* amorphous InGaZnO4, O atom (bonded to 2 In, 1 Ga and 1 Zn; 3.01 Å from the defect) at interstitial H (charge +1; as a hydroxyl; nearest metals Ga at 2.6 Å, In at 2.6 Å, Zn at 2.6 Å, Zn at 2.9 Å and Ga at 3.2 Å): HSE06 on r2SCAN geometries (remark: such values missed their lab check; a learned potential made the glass; includes a lasting rearrangement of the glass; the sign means little, as η is near 1) quadrupole coupling C_Q of ¹⁷O 4.17 MHz